Calculated properties

crystal, case, method, remark, "shortest adsorbate–surface H–O distance (H of the adsorbate, O of the surface) [angstrom]", "z(Ru, precursor) − z(top heavy atom, undisturbed layer) [angstrom]", net QTAIM (Bader) charge of the adsorbed species [e]
amorphous SiO2 with 4.1 OH per nm², "(1-ethyl-1,4-cyclohexadiene)(ethylbenzene)ruthenium adsorbed on a full inhibitor layer of trimethoxy(propyl)silane (bound by Si(nPr)(OMe)3 + H* → SiC5H13O2* + CH4O; 2.8 per nm²), less one molecule per cell,, 1.45 nm² cell", r²SCAN+rVV10, one patch of a glass that a learned potential made; the slab has a lower form, 2.41, 0.2, 0.02